Calculated properties

At the ωB97M-V/SMD//B3LYP-D4 level, the second transition state in the aqueous cleavage of the Si-Ge bond of SiH(OH)2-GeH3 (a cluster model of SiGe) by F⁻ with NH4⁺ (3 further explicit waters, etchant at 1 mol/L, its parts already together, associative path; at this point: Si-Ge breaks) shows a WBI(Si–Ge_leaving) of 0.33, an IAO charge on the central Si atom of 1.60 e and a charge of the departing Ge atom in the intrinsic atomic orbital basis of -0.30 e. According to ωB97M-V/SMD//B3LYP-D4, the second intermediate in the aqueous cleavage of the Si-Ge bond of SiH2(GeH3)-GeH3 (a cluster model of SiGe) by F⁻ (4 further explicit waters, etchant at 1 mol/L, associative path; at this point: with the bond broken and a new group on the center) has a WBI(Si–Ge_leaving) of 0.07, an IAO charge on the central Si atom of 0.87 e, a charge of the departing Ge atom in the intrinsic atomic orbital basis of -0.33 e and a Wiberg bond order (WBO) of the new silicon–fluorine bond of 0.53.